{"compound": "platinum diarsenide (PtAs2)", "system": "(001)-oriented film, t ≈ 11 Å, outermost As atoms replaced with Sb", "method": "PBEsol", "WF [eV]": 4.20}
{"compound": "(100) tetragonal cesium superoxide surface", "system": "film thickness 11.2 Å", "method": "PBE+D3", "WF [eV]": 3.70}